Calculated properties

NaMnBr5 (P-1) was studied in r2SCAN+U+rVV10, where its mean Bader atomic volume of sodium equals 10.2 Å³, its mean Bader atomic volume of manganese equals 10.3 Å³ and its mean Bader atomic volume of bromine equals 34.4 Å³. Within r2SCAN meta-GGA, Mg4AlB10 (P6/mmm) is found to have a ρλ along the worst axis of 16.0 ×10⁻¹⁶ Ω m². Within r2SCAN meta-GGA, AuSbO4 (Cc) is found to have a convex hull distance ΔE_hull of 78 meV per atom, a cohesive energy of 3.70 eV per atom, a crystal density of 8.73 g/cm^3 and a formation energy with SOC of -0.817 eV per atom. Fr2Tl3Br5 (C2/m) was studied in r2SCAN + spin-orbit coupling, where its energy separation of the spin-split valence bands equals 0.00 meV, its α (VB spin splitting) equals 0.00 eV Å, its spin splitting ΔCB equals 0.00 meV and its conduction-band spin-splitting constant α equals 0.00 eV Å.